First-principles data

Calculations on V2MnNa2S6 (#12) with r2SCAN yield a resistivity times mean free path along worst axis of 612 ×10⁻¹⁶ Ω m² and a spin polarisation of current of 100 %.
Calculations on Pd2Ni4V (#1) with r2SCAN yield a resistivity times mean free path along worst axis of 22.9 ×10⁻¹⁶ Ω m² and a spin polarisation of current of 28 %.
With r2SCAN, we obtain for Ti3IrN (Imma) a resistivity times mean free path along worst axis of 26.0 ×10⁻¹⁶ Ω m².
With r2SCAN, we obtain for PdNi3La2Si4 (#115) a resistivity times mean free path along worst axis of 24.7 ×10⁻¹⁶ Ω m².
Calculations on Nb3IrRb2O12 (#166) with r2SCAN yield a resistivity times mean free path along worst axis of 141 ×10⁻¹⁶ Ω m² and a spin polarisation of current of 100 %.
Calculations on HfNb2 (I4/mmm) with r2SCAN yield a resistivity times mean free path along worst axis of 10.1 ×10⁻¹⁶ Ω m².
With r²SCAN+rVV10, we obtain for CrCuSrTe3 (#63) a resistivity times mean free path along worst axis of 306 ×10⁻¹⁶ Ω m² and a spin polarisation of current of 77 %.
With r2SCAN, we obtain for ZnY4 (#12) a resistivity times mean free path along worst axis of 70.0 ×10⁻¹⁶ Ω m².